Calculations on In2MgTe4 in P-42m, tetragonal with r2SCAN+rVV10 yield a tellurium 5p band centre (filled states only, valence band top at zero) of -1.83 eV.